| formula | symmetry | case | theory | remark | result |
|---|---|---|---|---|---|
| ZnMgS₂ | P4̄m2 | -1% equibiaxial strain in (001) | DFT-r2SCAN | - | lattice constant a 3.857 Å; lattice constant c 5.612 Å; D_calc 3.059 g cm⁻³; average nearest-neighbor distance ⟨dNN⟩ 2.366 Å; shortest bond length from Zn to its first coordination sphere 2.346 Å; maximum first-shell Zn–neighbour separation r_max 2.346 Å |
| AuTi₂ | I4/mmm | - | DFT-PBEsol | - | lowest ω_opt(Γ) (< 0 if imaginary) 125.1 cm⁻¹ |
| Co₄NbSc | F4̄3m | +1% equibiaxial strain in (110) | SCAN | - | theoretical energy gap 0.00 eV |
| GaAl₂Sb₃ | R3 | - | DFT-r2SCAN | - | cell volume per atom 29.3 Å³/atom |
| PbCd2ZnSe4 | Pm | -1.2% biaxial strain in the (001) plane | SevenNet-0 (machine-learned potential) | - | lowest ω_opt(Γ) (< 0 if imaginary) 16.24 cm⁻¹ |
| Cu2InGaSe2S2 | Fmm2 | - | DFT-r2SCAN | without LO-TO splitting | maximum zone-center phonon frequency (no LO-TO splitting) 329 cm⁻¹ |
| Sn₄S₆TeSe | Cm | - | HSE12s | doubtful: it includes the strain energy of another functional's geometry | formation energy referenced to the C2/m phases of Sn₂S₃Se and Sn₂S₃Te 3.404 meV/atom |
| AlPS₃Se | P1 | +0.8% equibiaxial strain in (001) | DFT-r2SCAN | without LO-TO splitting | maximum zone-center phonon frequency (no LO-TO splitting) 539 cm⁻¹ |